DFT results

crystal & space group & system & functional & remark & result \\
\hline
C6H3I3 & C2/c, #15 & - & rVV10 & - & harmonic mean of the directional hole effective masses 1.148 m₀ \\
PdZrSr2O6 & Fm-3m, #225 & - & DFT-PBEsol & doubtful: two programs disagree under PBEsol & harmonic mean of the directional hole effective masses 1.991 m₀ \\
Zn6PbS7 & R3m, #160 & at the lattice parameters of CdZn6S7 & BEEF-vdW & - & harmonic mean of the directional hole effective masses 0.858 m₀ \\
MgLi2Cl4 & Cmmm, #65 & - & LAK & doubtful & harmonic mean of the directional hole effective masses 1.474 m₀ \\
Al2B4N3As3 & Amm2, #38 & - & r2SCAN+D3(BJ) & - & harmonic mean of the directional hole effective masses 0.417 m₀ \\
TiPbP2O8 & C2/m, #12 & - & r2SCAN+rVV10 & doubtful & harmonic mean of the directional hole effective masses 2.184 m₀ \\
Zr3GeO8 & I-42m, #121 & at 1.5 GPa & WC & - & harmonic mean of the directional hole effective masses 1.899 m₀ \\
ZnBeSiGeAs4 & P1, #1 & - & DFT-PBEsol & - & harmonic mean of the directional hole effective masses 0.173 m₀; relative energy vs. I-4 ordering -2.465 meV atom⁻¹ \\
MgSn4Se5 & I4/m & - & DFT (r2SCAN) & - & harmonic mean of the directional hole effective masses 0.171 m₀; G_VRH 19.81 GPa; Young's modulus (Voigt–Reuss–Hill average) 51.70 GPa; single-crystal elastic constant C11 99.42 GPa; single-crystal elastic constant C12 19.25 GPa \\
MoLi2Te4 & I-42m, #121 & - & LMBJ & doubtful: the gap is so narrow that the bands may be inverted & harmonic mean of the directional hole effective masses 0.746 m₀ \\
CO2 & P42/mnm & at 1 GPa & mBEEF & doubtful & harmonic mean of the directional hole effective masses 2.676 m₀ \\
Zn3SeTe2 & C222, #21 & +1.5% equibiaxial strain in (001) & DFT (r2SCAN) & - & harmonic mean of the directional hole effective masses 0.270 m₀; strain energy per atom 3.138 meV atom⁻¹; mean in-plane normal stress in the tension-positive convention 1.450 GPa \\